Computed values

SbFBr⁺ + Br + 2e⁻ channel in electron ionization of gaseous SbFBr2 / PBE0-D3(BJ)//ωB97X-D3(BJ) (remark: not checked against measurements) / 0 K thermochemical limit for the reaction 11.26 eV
the gas-phase ion-pair formation e⁻ + RuHCl3 → RuCl3⁺ + H⁻ + e⁻ / B2GP-PLYP-D3(BJ)//ωB97X-D3(BJ) (remark: not checked against measurements; a ground state's spin is unsure) / 0 K thermochemical limit for the reaction 11.20 eV
gas-phase dissociative ionization e⁻ + Mg(tBu)Cl → MgCl⁺ + tBu + 2 e⁻ / CCSD(T)//ωB97X-D3(BJ) (remark: not checked against measurements) / 0 K thermochemical limit for the reaction 9.84 eV
PtBr⁻ formation by electron attachment to gas-phase PtBr2 with loss of a neutral bromine atom / CCSD(T)//ωB97X-D3(BJ) (remark: not checked against measurements) / 0 K thermochemical limit for the reaction 0.67 eV
gas-phase dissociative ionization e⁻ + AlCpCl → AlCp⁺ + Cl + 2 e⁻ / CCSD(T)//ωB97X-D3(BJ) (remark: not checked against measurements) / 0 K thermochemical limit for the reaction 10.34 eV
the gas-phase dissociative ionization e⁻ + GeF4(NMe3) → GeF3(NMe3)⁺ + F + 2 e⁻ / B2GP-PLYP-D3(BJ)//ωB97X-D3(BJ) (remark: not checked against measurements) / 0 K thermochemical limit for the reaction 11.51 eV
gas-phase dissociative electron attachment e⁻ + GeH2(NCMe) → GeH(NCMe) + H⁻, NCMe: acetonitrile / ωB97M-V//ωB97X-D3(BJ) (remark: not checked against measurements) / 0 K thermochemical limit for the reaction 2.17 eV
dissociative attachment (e + BO → B⁻ + O, gas phase) / r2SCAN-D4//ωB97X-D3(BJ) (remark: not checked against measurements) / 0 K thermochemical limit for the reaction 8.00 eV
gas-phase ion-pair formation e⁻ + Ni(C2Me2)(CO)2 → Ni(CO)2⁻ + MeC≡CMe⁺ + e⁻, C2Me2: 2-butyne / ωB97M-V//ωB97X-D3(BJ) (remark: not checked against measurements; the double hybrid and the other functionals disagree) / 0 K thermochemical limit for the reaction 10.24 eV
gas-phase dissociative electron attachment e⁻ + Zr(NH2)3(NMe2) → Zr(NH2)3 + NMe2⁻ / r2SCAN-D4//ωB97X-D3(BJ) (remark: not checked against measurements) / 0 K thermochemical limit for the reaction 3.08 eV
SnBr2⁺ + Br + 2e⁻ channel in electron ionization of gaseous SnBr3 / PBE0-D3(BJ)//ωB97X-D3(BJ) (remark: not checked against measurements) / 0 K thermochemical limit for the reaction 10.92 eV
gas-phase dissociative ionization e⁻ + Co(MeCp) → Co + MeCp⁺ + 2 e⁻ / ωB97M-V//ωB97X-D3(BJ) (remark: not checked against measurements; unsure, as CCSD(T) disagrees; a ground state's spin is unsure) / 0 K thermochemical limit for the reaction 10.92 eV
the gas-phase ion-pair formation e⁻ + WSCl2 → WSCl⁺ + Cl⁻ + e⁻ / CCSD(T)//ωB97X-D3(BJ) (remark: not checked against measurements; a ground state's spin is unsure) / 0 K thermochemical limit for the reaction 9.21 eV
gas-phase dissociative ionization e⁻ + MoCp2(OH) → MoCp2 + OH⁺ + 2 e⁻ / r2SCAN-D4//ωB97X-D3(BJ) (remark: not checked against measurements) / 0 K thermochemical limit for the reaction 16.18 eV
O⁻ production by DEA to gas-phase RuO3F2 with RuO2F2 as the neutral fragment / B2GP-PLYP-D3(BJ)//ωB97X-D3(BJ) (remark: not checked against measurements) / 0 K thermochemical limit for the reaction -0.44 eV
the gas-phase dissociative ionization e⁻ + W(CO)(N2) → W(N2) + CO⁺ + 2 e⁻ / B2GP-PLYP-D3(BJ)//ωB97X-D3(BJ) (remark: not checked against measurements; includes a large, rough spin-orbit shift; a ground state's spin is unsure) / 0 K thermochemical limit for the reaction 15.41 eV
the gas-phase dissociative electron attachment e⁻ + Cu(OMe) → Cu + OCH3⁻ / PBE0-D3(BJ)//ωB97X-D3(BJ) (remark: not checked against measurements) / 0 K thermochemical limit for the reaction 0.86 eV
gas-phase electron-impact dissociative ionization e + AuCl(N2) → AuCl⁺ + N2 + 2e / CCSD(T)//ωB97X-D3(BJ) (remark: not checked against measurements) / 0 K thermochemical limit for the reaction 11.57 eV
Br⁻ production by DEA to gas-phase SiHClBr with SiHCl as the neutral fragment / r2SCAN-D4//ωB97X-D3(BJ) (remark: not checked against measurements) / 0 K thermochemical limit for the reaction -0.30 eV
the gas-phase dissociative electron attachment e⁻ + BF3(NHMe2) → BF2(NHMe2) + F⁻ / CCSD(T)//ωB97X-D3(BJ) (remark: not checked against measurements) / 0 K thermochemical limit for the reaction 4.07 eV
gas-phase dissociative ionization e⁻ + MoMeF4 → MoF4 + CH3⁺ + 2 e⁻ / PBE0-D3(BJ)//ωB97X-D3(BJ) (remark: not checked against measurements) / 0 K thermochemical limit for the reaction 11.81 eV
reaction CoClBr2(g) + e⁻ → CoClBr⁺(g) + Br⁻(g) + e⁻ / B2GP-PLYP-D3(BJ)//ωB97X-D3(BJ) (remark: not checked against measurements) / 0 K thermochemical limit for the reaction 8.70 eV
dissociative ionization of gaseous BCl3(PH3) into BCl2(PH3) + Cl⁺ + 2 e⁻ by electron impact / r2SCAN-D4//ωB97X-D3(BJ) (remark: not checked against measurements) / 0 K thermochemical limit for the reaction 17.28 eV
gas-phase dissociative electron attachment e⁻ + 2-C4F8 → CF3CFCF⁻ + CF3, parent molecule: (E)-octafluoro-2-butene / r2SCAN-D4//ωB97X-D3(BJ) (remark: not checked against measurements) / 0 K thermochemical limit for the reaction 1.54 eV